- CH2CHCHCH adsorbed on the Ir (100) facet: r²SCAN+rVV10//rev-vdW-DF2 (remark: the same calculation in rev-vdW-DF2 missed its lab check) formation energy (against CH4(g) and H2(g)) 2.26 eV
- a-Ga-Zn-O (cation ratio Ga:Zn = 1:1), Zn atom (neighbours O at 1.92, 2.00 and 2.06 Å; H at 1.59 Å; nearest metal Ga at 2.83 Å; 1.59 Å from the defect) at an O vacancy holding two H (charge 0; as two H on metals; the missing O was bonded to 2 Ga and 1 Zn; nearest metals Ga at 1.8 Å, Ga at 1.9 Å, Zn at 2.4 Å, Zn at 2.6 Å and Ga at 3.4 Å): r2SCAN meta-GGA (remark: such values missed their lab check; a learned potential made the glass; includes a lasting rearrangement of the glass) quadrupole coupling C_Q of ⁶⁷Zn 22.1 MHz, field-gradient asymmetry η 0.17
- free-standing (110) slab of monoclinic (P21/c) HfO2 with 8 cation layers, double-sided HCl adsorption, 3 per side per 38 Å² cell: r²SCAN+rVV10 (remark: not checked against measurements; sensitive to the arrangement of H) magnitude of the difference between its faces' vacuum levels 0.01 eV
- amorphous oxide with a metal composition of In:Ga:Zn = 2:3:1, O atom (neighbours Ga at 1.86 Å (which has 5 O), Ga at 1.91 Å (5 O), Zn at 2.03 Å (4 O); 2.8 Å from the defect) at an O vacancy holding one H (charge +1; as H on metal; the missing O was bonded to 1 In, 1 Ga and 1 Zn; nearest metals In at 1.7 Å, Zn at 2.1 Å, Ga at 2.4 Å, In at 3.2 Å and In at 3.4 Å): LAK ΔSCF on r²SCAN geometries (remark: not checked against measurements; a learned potential made the glass; includes a lasting rearrangement of the glass; without the cell's charged background, about 0.2 eV higher per unit of positive charge) core-level O 1s binding-energy shift (relative to its element's mean in the defect-free film) -0.08 eV
- MoSi2 [I4/mmm], dissolved Cr, rich limits set by the pure elements or spontaneous vacancies, ignoring other compounds: optB86b-vdW on r²SCAN geometries (remark: not checked against measurements; may not be converged with the cell's size; this route is in doubt) equilibrium activation energy of diffusion as an interstitial, from its most stable site (Mo-rich) 5.97 eV, equilibrium activation energy of diffusion as an interstitial, from its most stable site (Si-rich) 7.35 eV
- Nb6 cluster adsorbed on clean alpha-Al2O3(0001), most stable configuration found, no reaction with the surface: DFT (PBEsol) (remark: the same calculation in r2SCAN+rVV10 missed its lab check; the program warned about an electronic state) binding energy per atom against free atoms (positive if bound) 5.73 eV
- diamond-cubic Ge [Fd-3m], Mn on Ge's site, at the measured lattice, charge -1, spin 2, about Cs symmetry, nucleus: Ge with 4 Ge at 2.43 to 2.46 Å, 4.02 Å from the atom with the most spin, mean of 2 alike: r²SCAN on HSE06 geometries net spin on the atom (in its Voronoi cell) 0.013 electrons
- the reaction HCHO* → HCO* + H* on Rh(111) precovered with 1.9 acac per nm², 1.57 nm² cell, acac: acetylacetonate: r²SCAN+rVV10//rev-vdW-DF2 (remark: the same calculation in rev-vdW-DF2 missed its lab check on clean surfaces' barriers; any barrier to entering the layer is left out; the slab's lower magnetic state isn't used) energy of the transition state relative to the gas-phase reactant -1.25 eV
- low-density amorphous InGaZnO4 (5.24 g/cm³), Ga atom (bonded to 4 O; 3.66 Å from the defect) at interstitial H (charge -1; as a hydroxyl; nearest metals Zn at 2.5 Å, Zn at 2.6 Å, In at 2.8 Å, Ga at 2.9 Å and Zn at 3.1 Å): r2SCAN meta-GGA (remark: not checked against measurements; a learned potential made the glass; the structure isn't a minimum in HSE06; metals trap two of the electrons, and in HSE06 such forms are almost never as stable as charge +1; without the cell's charged background, about 0.2 eV higher per unit of positive charge; with the core hole its sign may differ) initial-state Ga 1s binding-energy shift (relative to its element's mean in the defect-free film) 0.25 eV, initial-state Ga 1s binding-energy shift (relative to the same atom without the defect) 0.42 eV
- GaN(0001), with OH on three in four of the top Ga atoms and H2O on the rest, reaction O-H* + TiCl4 → O-TiCl3* + HCl (first ligand exchange), 1.05 nm² cell: r²SCAN+rVV10 (remark: other bonds change too; the polar slab has an unscreened field) length of the new Ti-O bond in the product 1.78 Å
- clean AlN(10-10) slab, surface N atom (bonded to 4 Al; 0.1 Å below the adsorbate-free surface's top heavy atom) beside reacted MoF6 (split into F4Mo (on Al and N) and 2 × F (on Al)), at a coverage of 1.08/nm²: r²SCAN on r²SCAN+rVV10 geometries (remark: other products may be lower) Bader charge of N (ground state) -2.38 e, Bader charge of N (with the core hole, counting its charge) -1.75 e
- aqueous cleavage of the Si-N bond of Si(SiH3)3-NHSiH3 (a cluster model of silicon-rich nitride) by HF with H3O⁺, associative route in 1 M pre-associated etchant with 3 extra explicit solvent waters: B3LYP-D4/C-PCM (remark: this method missed its lab check; ωB97M-V's Si-N barriers are far below those from measured etch rates) Gibbs energy rise at 25 °C (between the two points that set ωB97M-V's barrier) 27.1 kJ/mol